Crystal  Symmetry  System  Functional  Calculated largest Eg near the Fermi energy [eV]  Calculated energy of the lowest unoccupied state relative to the highest occupied state [eV]
Cu3TeS3F  R3m, no. 160  Se_Te defect, on 1 of 4 sublattice sites  hybrid DFT (HSE06)  1.487  1.487